Calculated properties

a learned potential, on a structure that the potential relaxed and DFT didn't gives lithium molybdenum germanide (LiMo₂Ge₄) (I4/mmm) a MLIP-relaxed volume (no DFT relaxation) of 14.83 Å³/atom, a MLFF formation energy E_form of the MLFF-optimised structure without DFT re-optimisation of -0.106 eV/atom and a machine-learned force field energy above the hull of competing phases (MLFF-optimised geometry, not optimised by DFT) of 119 meV per atom.